First-principles data

Compound; Space group; Case; Theory; Remark; Unrelaxed cleavage energy (total for both faces) [J/m^2]; Ideal cleavage strength (rigid separation, estimated at the opening where the r2SCAN stress peaks) [GPa]
HfSi2; Cmcm; cleavage on the (110) plane, C49 structure, axes c < a < b, cut between atomic planes 0.70 Å apart, with Si outermost on both sides; r2SCAN+rVV10 on r2SCAN geometries; "not checked against measurements; r2SCAN probably overstates the clean faces' magnetism"; 4.64; 27.2